DFT results

crystal & symmetry & case & method & result \\
\hline
Ba$_2$ScTiO$_6$ & Fm$\bar{3}$m & - & AM05 & magnetization M 0.00 Bohr magnetons per atom \\
TaPt$_2$ & Cmcm & (001) surface, 7.1 Å film & PET-MAD-S 1.6 (machine-learned potential) & surface energy σ 1.88 J m⁻² \\
TiW$_3$ & Immm & (010) surface, 8.9 Å film & EAM (force field) & surface energy σ 2.16 J m⁻² \\
PdNb2Te6 & C2/m & sheet, 1 layer & HSE06+D3(BJ) & workfunction 4.88 eV \\
MgZrNi$_2$ & Amm2 & (010) surface, 8.4 Å film & DFT (r2SCAN) & workfunction 3.71 eV \\
ZrCu9Zn2 & C2/m & neutral Cu vacancy (site 2 of 3), 36-atom cell & DFT (r2SCAN) & density of states within about 0.4 eV of the Fermi energy 0.481 states/eV per atom \\
Li$_2$TlCl$_3$ & Immm & - & DFT (r2SCAN) & atomic volume 22.5 A^3/atom \\
PtPd$_3$Au$_2$ & P4/mmm & neutral Pt-on-Au antisite, 24-atom cell & DFT (r2SCAN) & density of states within about 0.4 eV of the Fermi energy 1.118 states/eV per atom \\
ordered CdS$_{0.8}$Te$_{0.2}$ & I$\bar{4}$m2 & (100) surface, 4.2 Å film & hybrid DFT (HSE06) & surface energy σ 0.28 J m⁻² \\
CoPt$_2$Pd$_2$ & I4/mmm & - & hybrid DFT (HSE06) & magnetization M 0.69 Bohr magnetons per atom \\
TaMoB & Cmcm & - & DFT-PBEsol & bulk modulus K 290 GPa \\
Cr$_3$Ir & Pm$\bar{3}$n & Co at the Ir position, 25% Co & r²SCAN+rVV10 & density of states within about 0.4 eV of the Fermi energy 1.236 states/eV per atom \\
Sc$_6$Ru$_5$Co & Immm & neutral Sc monovacancy (next to 2 Co and 6 Ru), 24-atom cell & DFT (r2SCAN) & average outward breathing displacement of the defect's nearest neighbours -0.050 angstrom; largest displacement of a host atom 0.085 angstrom \\
2H delafossite YCuO$_2$ & - & W at the Cu position, 1 in 8 & DFT (r2SCAN) & substitutional energy 3.61 eV \\
WC-type ZrSe & - & neutral O interstitial defect, 54-atom cell & DFT (LDA) & density of states within about 0.4 eV of the Fermi energy 0.210 states/eV per atom \\
AuAg$_5$ & P$\bar{6}$2m & (10$\bar{1}$0) surface, 12.9 Å film & DFT-PBEsol & density of states within about 0.2 eV of the Fermi energy 0.259 states/eV per atom \\